Simulation summary

orthorhombic AlGa5As2Sb4 (Pmm2, orthorhombic), neutral As-on-Ga antisite (site 1 of 5), supercell size: 24 atoms by r2SCAN → mean outward shift of the defect site's first shell of neighbours 0.121 Å, largest shift of a host atom 0.142 Å
hexagonal MoW3S2Se6 (P-6m2, hexagonal), neutral Se vacancy defect (site 2 of 3), supercell size: 36 atoms by r2SCAN+rVV10 → mean outward shift of the defect site's first shell of neighbours -0.061 Å, largest shift of a host atom 0.065 Å
orthorhombic VTiHf2O8 (Pmmm, orthorhombic), neutral Hf vacancy defect (site 2 of 2), supercell size: 36 atoms by r2SCAN → mean outward shift of the defect site's first shell of neighbours 0.237 Å, largest shift of a host atom 0.280 Å
ZnInAlO4 (Cmcm), neutral O vacancy (next to 1 Al, 1 In and 1 Zn), 28-atom cell by r2SCAN → mean outward shift of the defect site's first shell of neighbours -0.143 Å, largest shift of a host atom 0.250 Å
monoclinic AgRhTe4 (P2/m, monoclinic), neutral Te vacancy defect (3-fold site), supercell size: 24 atoms by r2SCAN → mean outward shift of the defect site's first shell of neighbours 0.036 Å, largest shift of a host atom 0.124 Å
hexagonal MoNbSe2Te2 (P-6m2, hexagonal), neutral Mo-on-Te antisite, supercell size: 24 atoms by r2SCAN+rVV10 → mean outward shift of the defect site's first shell of neighbours -0.186 Å, largest shift of a host atom 0.187 Å
orthorhombic Cu3La4S4O4 (Fmm2, orthorhombic), neutral Cu vacancy defect (site 2 of 2), supercell size: 30 atoms by r2SCAN → mean outward shift of the defect site's first shell of neighbours 0.083 Å, largest shift of a host atom 0.128 Å
trigonal Cu2NiCo (P3m1, trigonal), neutral Cu vacancy defect (next to 3 Co and 9 Cu), supercell size: 36 atoms by r2SCAN → mean outward shift of the defect site's first shell of neighbours -0.027 Å, largest shift of a host atom 0.035 Å
tetragonal Al7Ag (P4/mmm, tetragonal), neutral Al vacancy defect (site 1 of 4), supercell size: 32 atoms by r2SCAN → mean outward shift of the defect site's first shell of neighbours -0.038 Å, largest shift of a host atom 0.048 Å
tetragonal La8As5P (I-4, tetragonal), neutral As vacancy defect (site 2 of 2), supercell size: 28 atoms by r2SCAN → mean outward shift of the defect site's first shell of neighbours 0.037 Å, largest shift of a host atom 0.091 Å
monoclinic AlIn4PSb4 (Cm, monoclinic), neutral In vacancy defect (site 3 of 4), supercell size: 30 atoms by r2SCAN → mean outward shift of the defect site's first shell of neighbours -0.441 Å, largest shift of a host atom 0.553 Å
monoclinic VTa4HfC4 (P2/m, monoclinic), neutral Ta vacancy defect (site 1 of 2), supercell size: 30 atoms by r2SCAN → mean outward shift of the defect site's first shell of neighbours 0.020 Å, largest shift of a host atom 0.096 Å